[r2SCAN+D3(BJ)] 2H-SnS2 (space group No. 164), free-standing 2D crystal, layer count 3: IP = 7.06 eV; vs experiment: SnS2 (P-3m1): ionisation energy = 6.44 eV (single crystal, 300 K, slight surface contamination, possible band bending, XPS)
[PBEsol] tetragonal Ba4SrZn5 (space group No. 123), (101) slab, 11.6 Å thick: work function = 2.86 eV
[HSE06] orthorhombic GeSiCSn (space group No. 25), (100) slab, 12.6 Å thick (remark: doubtful: it includes the strain energy of another functional's geometry): E_surf = 0.68 J m-2
[r2SCAN+rVV10+SOC] trigonal Y6PdBi2 (space group No. 157), neutral Y vacancy defect (VY) (11-fold site), 27-atom cell, chemical potentials of the pure elements (remark: doubtful: it includes the strain energy of another functional's geometry): formation energy E_f = 1.78 eV
[PBEsol+SOC] Fe4GaAl5 (space group P4/mmm), (110) surface, 4.1 Å film: calculated bandgap = 0.00 eV
[r2SCAN+rVV10] orthorhombic Cu6Zn5Al (space group No. 65), (010) slab, 18.9 Å thick: electronic DOS in a window of about ±0.2 eV centered on the Fermi energy = 0.256 states/eV per atom
[r2SCAN+SOC] hexagonal BaCu2Al (space group No. 194), (10-10) slab, 7.4 Å thick: work function = 3.01 eV
[HSE06] tetragonal Pd12AgSn3 (space group No. 123), neutral B interstitial (B_i), 32 atoms per supercell (remark: doubtful): electronic DOS in a window of about ±0.4 eV centered on the Fermi energy = 0.309 states/eV per atom